Crystal, Case, Method, Remark, Result
a-In–Ga–Zn–O with cation ratio In:Ga:Zn = 4:1:1, "O atom (bonded to 4 In; to 3 In without the defect; 3.15 Å from the defect) at an O vacancy (charge +2; the missing O was bonded to 3 In; nearest metals In at 2.3 Å, In at 2.4 Å, In at 2.8 Å, In at 3.6 Å and In at 3.6 Å)", r2SCAN, "not checked against measurements; a learned potential made the glass; includes a lasting rearrangement of the glass; without the cell's charged background, about 0.2 eV higher per unit of positive charge; with the core hole its sign may differ", "O 1s XPS binding energy shift (initial-state approximation) referenced to the mean of all O sites in the defect-free film -0.17 eV; initial-state contribution to the O 1s binding energy shift, referenced to the same atom with no defect present 0.40 eV"
amorphous In-Ga-Zn oxide (In:Ga:Zn = 2:3:1), "O atom (neighbours Ga at 1.89 Å (which has 4 O), Zn at 2.02 Å (4 O), Zn at 2.04 Å (4 O), In at 2.13 Å (5 O); 2.64 Å from the defect) at an O vacancy (charge +2; the missing O was bonded to 2 In and 2 Ga; nearest metals Ga at 2.2 Å, In at 2.4 Å, In at 2.5 Å, Ga at 3.0 Å and Ga at 3.3 Å)", r2SCAN, "not checked against measurements; a learned potential made the glass; without the cell's charged background, about 0.2 eV higher per unit of positive charge; with the core hole its sign may differ", "O 1s XPS binding energy shift (initial-state approximation) referenced to the mean of all O sites in the defect-free film 1.23 eV; initial-state contribution to the O 1s binding energy shift, referenced to the same atom with no defect present 0.61 eV"
amorphous indium-zinc oxide (1:5 In:Zn), "O atom (neighbours Zn at 1.89 Å (which has 4 O), Zn at 1.95 Å (4 O), Zn at 1.97 Å (4 O), Zn at 2.07 Å (4 O); 3.86 Å from the defect) at an O vacancy (charge 0; the missing O was bonded to 2 In and 2 Zn; nearest metals In at 1.5 Å, Zn at 2.0 Å, In at 2.5 Å, Zn at 2.5 Å and Zn at 3.3 Å)", r2SCAN, not checked against measurements; a learned potential made the glass; includes a lasting rearrangement of the glass; with the core hole its sign may differ, "O 1s XPS binding energy shift (initial-state approximation) referenced to the mean of all O sites in the defect-free film -0.15 eV; initial-state contribution to the O 1s binding energy shift, referenced to the same atom with no defect present 0.67 eV"
amorphous In-Ga-Zn oxide (In:Ga:Zn = 10:1:1), "O atom (bonded to 3 In; 3.97 Å from the defect) at interstitial H (charge +1; as a hydroxyl; nearest metals In at 2.5 Å, In at 2.6 Å, In at 2.6 Å, In at 2.8 Å and In at 3.1 Å)", r2SCAN, "not checked against measurements; a learned potential made the glass; includes a lasting rearrangement of the glass; without the cell's charged background, about 0.2 eV higher per unit of positive charge; with the core hole its sign may differ", "O 1s XPS binding energy shift (initial-state approximation) referenced to the mean of all O sites in the defect-free film -0.52 eV; initial-state contribution to the O 1s binding energy shift, referenced to the same atom with no defect present -0.21 eV"
a-In–Ga–Zn–O with cation ratio In:Ga:Zn = 1:1:4, "O atom (bonded to 1 In, 1 Ga and 1 Zn; to 1 In, 1 Ga and 2 Zn without the defect; 1.60 Å from the defect) at interstitial H (charge -1; as a hydroxyl; nearest metals Zn at 2.3 Å, Zn at 2.7 Å, Zn at 2.7 Å, Ga at 2.8 Å and In at 2.8 Å)", r2SCAN, "not checked against measurements; a learned potential made the glass; metals trap two of the electrons, and in HSE06 such forms are almost never as stable as charge +1; includes a lasting rearrangement of the glass; without the cell's charged background, about 0.2 eV higher per unit of positive charge; with the core hole its sign may differ", "O 1s XPS binding energy shift (initial-state approximation) referenced to the mean of all O sites in the defect-free film 0.12 eV; initial-state contribution to the O 1s binding energy shift, referenced to the same atom with no defect present -0.28 eV"
amorphous Ga-Zn oxide (Ga:Zn = 2:1), "O atom (bonded to 3 Ga and 1 Zn; 3.24 Å from the defect) at an O vacancy (charge +2; the missing O was bonded to 2 Ga and 1 Zn; nearest metals Zn at 2.4 Å, Ga at 2.5 Å, Ga at 2.8 Å, Ga at 2.9 Å and Zn at 3.3 Å)", r2SCAN, "not checked against measurements; a learned potential made the glass; without the cell's charged background, about 0.2 eV higher per unit of positive charge; with the core hole its sign may differ", "O 1s XPS binding energy shift (initial-state approximation) referenced to the mean of all O sites in the defect-free film 0.24 eV; initial-state contribution to the O 1s binding energy shift, referenced to the same atom with no defect present -0.28 eV"
amorphous indium-gallium oxide (1:2 In:Ga), "O atom (bonded to 1 In and 2 Ga; 3.85 Å from the defect) at an O vacancy holding two H (charge 0; as two H on metals; the missing O was bonded to 3 Ga; nearest metals Ga at 1.9 Å, Ga at 2.3 Å, Ga at 2.4 Å, Ga at 2.9 Å and Ga at 3.0 Å)", r2SCAN, not checked against measurements; a learned potential made the glass; with the core hole its sign may differ, "O 1s XPS binding energy shift (initial-state approximation) referenced to the mean of all O sites in the defect-free film 0.04 eV; initial-state contribution to the O 1s binding energy shift, referenced to the same atom with no defect present -0.07 eV"
a-In–Ga–Zn–O with cation ratio In:Ga:Zn = 3:2:1, "O atom (neighbours In at 2.11 Å (which has 6 O), In at 2.16 Å (6 O), Zn at 2.27 Å (5 O), In at 2.32 Å (6 O)), non-defective cell, melt-quench realization 3", r2SCAN, not checked against measurements; a learned potential made the glass, O 1s XPS binding energy shift (initial-state approximation) referenced to the mean of all O sites in the defect-free film -0.13 eV
amorphous indium-gallium oxide (1:5 In:Ga), "O atom (bonded to 3 Ga; 1.54 Å from the defect) at interstitial H (charge -1; as a hydroxyl; nearest metals Ga at 2.5 Å, Ga at 2.5 Å, Ga at 2.6 Å, Ga at 2.6 Å and Ga at 2.9 Å)", r2SCAN, "not checked against measurements; a learned potential made the glass; metals trap two of the electrons, and in HSE06 such forms are almost never as stable as charge +1; includes a lasting rearrangement of the glass; without the cell's charged background, about 0.2 eV higher per unit of positive charge; with the core hole its sign may differ", "O 1s XPS binding energy shift (initial-state approximation) referenced to the mean of all O sites in the defect-free film 0.50 eV; initial-state contribution to the O 1s binding energy shift, referenced to the same atom with no defect present 0.16 eV"
a-In–Ga–Zn–O with cation ratio In:Ga:Zn = 2:1:3, "O atom (bonded to 1 In, 1 Ga and 2 Zn; to 1 Ga and 3 Zn without the defect; 3.75 Å from the defect) at an O vacancy (charge +2; the missing O was bonded to 2 In and 1 Zn; nearest metals Zn at 2.1 Å, In at 2.4 Å, In at 2.8 Å, Zn at 3.1 Å and Zn at 3.1 Å)", r2SCAN, "not checked against measurements; a learned potential made the glass; includes a lasting rearrangement of the glass; without the cell's charged background, about 0.2 eV higher per unit of positive charge; with the core hole its sign may differ", "O 1s XPS binding energy shift (initial-state approximation) referenced to the mean of all O sites in the defect-free film -0.09 eV; initial-state contribution to the O 1s binding energy shift, referenced to the same atom with no defect present -0.05 eV"
amorphous gallium-zinc oxide (5:1 Ga:Zn), "O atom (bonded to 3 Ga; 3.86 Å from the defect) at an O vacancy (charge 0; the missing O was bonded to 3 Ga; nearest metals Ga at 1.4 Å, Ga at 1.6 Å, Ga at 2.0 Å, Ga at 2.8 Å and Zn at 3.1 Å)", r2SCAN, not checked against measurements; a learned potential made the glass; with the core hole its sign may differ, "O 1s XPS binding energy shift (initial-state approximation) referenced to the mean of all O sites in the defect-free film 0.97 eV; initial-state contribution to the O 1s binding energy shift, referenced to the same atom with no defect present 0.22 eV"
amorphous gallium-zinc oxide (1:1 Ga:Zn), "O atom (neighbours Ga at 1.91 Å (which has 4 O), Zn at 2.01 Å (5 O), Zn at 2.03 Å (4 O), Zn at 2.09 Å (4 O); 3.14 Å from the defect) at an O vacancy holding two H (charge 0; as two H on metals; the missing O was bonded to 2 Ga and 1 Zn; nearest metals Ga at 1.7 Å, Ga at 2.9 Å, Ga at 3.1 Å, Zn at 3.6 Å and Ga at 3.7 Å)", r2SCAN, not checked against measurements; a learned potential made the glass; includes a lasting rearrangement of the glass; with the core hole its sign may differ, "O 1s XPS binding energy shift (initial-state approximation) referenced to the mean of all O sites in the defect-free film 0.77 eV; initial-state contribution to the O 1s binding energy shift, referenced to the same atom with no defect present 1.28 eV"
a-In–Ga–Zn–O with cation ratio In:Ga:Zn = 1:3:6, "O atom (bonded to 1 In, 1 Ga and 2 Zn; 3.37 Å from the defect) at an O vacancy (charge +2; the missing O was bonded to 2 Ga and 1 Zn; nearest metals Ga at 2.0 Å, Zn at 2.5 Å, Zn at 3.1 Å, Ga at 3.2 Å and Zn at 3.4 Å)", r2SCAN, "not checked against measurements; a learned potential made the glass; includes a lasting rearrangement of the glass; without the cell's charged background, about 0.2 eV higher per unit of positive charge; with the core hole its sign may differ", "O 1s XPS binding energy shift (initial-state approximation) referenced to the mean of all O sites in the defect-free film 0.58 eV; initial-state contribution to the O 1s binding energy shift, referenced to the same atom with no defect present 0.17 eV"
amorphous indium-zinc oxide (5:1 In:Zn), "O atom (bonded to 4 In; 2.86 Å from the defect) at an O vacancy (charge +2; the missing O was bonded to 2 In and 1 Zn; nearest metals Zn at 2.3 Å, In at 2.5 Å, In at 2.9 Å, Zn at 3.2 Å and In at 3.2 Å)", r2SCAN, "not checked against measurements; a learned potential made the glass; without the cell's charged background, about 0.2 eV higher per unit of positive charge; with the core hole its sign may differ", "O 1s XPS binding energy shift (initial-state approximation) referenced to the mean of all O sites in the defect-free film 0.32 eV; initial-state contribution to the O 1s binding energy shift, referenced to the same atom with no defect present 0.31 eV"
amorphous Ga-Zn oxide (Ga:Zn = 1:2), "O atom (bonded to 1 Ga and 3 Zn; 3.64 Å from the defect) at interstitial H (charge -1; as a hydroxyl; nearest metals Zn at 2.4 Å, Zn at 2.5 Å, Ga at 2.6 Å, Zn at 2.7 Å and Ga at 3.2 Å)", r2SCAN, "not checked against measurements; a learned potential made the glass; the structure isn't a minimum in HSE06; metals trap two of the electrons, and in HSE06 such forms are almost never as stable as charge +1; includes a lasting rearrangement of the glass; without the cell's charged background, about 0.2 eV higher per unit of positive charge; with the core hole its sign may differ", "O 1s XPS binding energy shift (initial-state approximation) referenced to the mean of all O sites in the defect-free film 0.14 eV; initial-state contribution to the O 1s binding energy shift, referenced to the same atom with no defect present -0.04 eV"
a-In–Ga–Zn–O with cation ratio In:Ga:Zn = 1:1:2, "O atom (bonded to 3 Zn; to 1 In and 3 Zn without the defect; 3.37 Å from the defect) at an O vacancy (charge 0; the missing O was bonded to 1 Ga and 3 Zn; nearest metals Ga at 1.4 Å, Zn at 1.7 Å, Zn at 1.7 Å, Zn at 2.3 Å and Zn at 3.3 Å)", r2SCAN, not checked against measurements; a learned potential made the glass; with the core hole its sign may differ, "O 1s XPS binding energy shift (initial-state approximation) referenced to the mean of all O sites in the defect-free film -0.39 eV; initial-state contribution to the O 1s binding energy shift, referenced to the same atom with no defect present -0.11 eV"